When Mg-site Li in Mg₂CdZnO₄ [I-42m] is calculated with r²SCAN with HSE06 band edges (remark: further charges may be stable), the number of unpaired electrons per defect of charge 0 is 1 and the number of unpaired electrons per defect of charge -1 is 0.00.
We ran r²SCAN with HSE06 band edges on O-site F in takedaite (Ca₃(BO₃)₂) (remark: further charges may be stable) and found that its ε(1+/1-) − E_v is 4.48 eV and its E_c − ε(1+/1-) is 2.27 eV.
When a random mixed crystal of HfSiSe₀.₅S₀.₅ [P4/nmm] is calculated with r²SCAN+rVV10, the formation energy from the elements is -1.21 eV/atom.
When the (011) surface of K₂PdS₂ [Immm] (top layer K, then S) is calculated with DFT-r2SCAN, the tensile surface stress τ averaged over in-plane directions is 0.5 N/m.
We ran r²SCAN+rVV10 with HSE06 band edges on F on S's site in SrAu2S2 [I41/amd] (in the growth that favours it most) and found that its defect formation enthalpy with the Fermi energy at midgap is 1.81 eV.
When the (001) surface of Ca₃Zn₉Al₂ [Immm] (top layer Ca, then 2 Zn) is calculated with DFT-r2SCAN, the perpendicular relaxation of the outermost calcium atoms away from the slab's central plane is 0.05 Å.
When the (102) surface of ordered Hf₀.₇₅Zr₀.₂₅O₂ [P-1] (top layer 4 O, then 2 O) is calculated with DFT-r2SCAN, the perpendicular relaxation of the outermost oxygen atoms away from the slab's central plane is -0.08 Å.
When the (100) surface of Ni₂FeGa [Fm-3m] (top layer half a layer of FeGa, then 2 Ni) is calculated with DFT-r2SCAN, the Fe magnetic moment (topmost sites, within atomic spheres) is 3.22 μB and the Ni magnetic moment (topmost sites, within atomic spheres) is 0.60 μB.